Computed values

ωB97X-D3(BJ) run on gaseous VCl3(SH)⁺, singlet, cation of: trichloro(sulfanyl)vanadium finished: largest Cl-V-S angle = 109 degrees